gray tin (tin), -1% uniaxial strain along [110] / DFT-LDA / computed energy band gap 0.0 eV [measured: unstrained Sn (α, Fd-3m): band gap 0.0 eV (300 K)]
orthorhombic barium calcium selenide BaCa3Se4 (Cmmm) / DFT (PBEsol) / enthalpy of formation -2.0 eV/atom
CaZrTiPt2 (I-4m2) / DFT (PBEsol) / lowest Γ-point phonon frequency excluding acoustic modes (imaginary reported as negative) 97.56 1/cm / ρ_ph(300 K) in the ab plane 24.79 μΩ·cm / 300 K lattice-scattering resistivity along c 21.49 μΩ·cm / electron-phonon coupling constant λ 0.215 / mean free path of electrons at 300 K 10.49 nm
WP2 (Immm) / DFT (PBEsol) / intrinsic resistivity at 300 K 51 μΩ·cm
tetragonal intermetallic Sc4Au4Cu3Ag (I4mm) / HISS / computed energy band gap 0.0 eV
YPd6Sb (P4/mmm) / r2SCAN meta-GGA / cell parameter a 5.703 Å / lattice constant c 4.096 Å / calculated density 10.58 g/cm3 / average nearest-neighbor distance 2.837 Å
Ba4SeS5 (Cm) / DFT (PBEsol) / compression modulus 40 GPa
trigonal TiSiC2 (P3m1) / PET-OMAD-S (machine-learned potential) (remark: without LO-TO splitting) / highest optical phonon frequency at Γ 727 1/cm
tetragonal intermetallic VMnGa (I4mm), -0.75% uniaxial strain along [001] / r2SCAN meta-GGA / lowest Γ-point phonon frequency excluding acoustic modes (imaginary reported as negative) 195.8 1/cm
orthorhombic gallium monochloride (Cmcm), +1.6% uniaxial strain along [001], other dimensions held / optB88-vdW / lowest Γ-point phonon frequency excluding acoustic modes (imaginary reported as negative) 56.76 1/cm
orthorhombic yttrium orthoaluminate / HSE06 hybrid DFT / computed direct band gap 7.385 eV
tetragonal CsRbGeBr3Cl (I4mm) / r2SCAN meta-GGA / electron band mass 0.20 m_0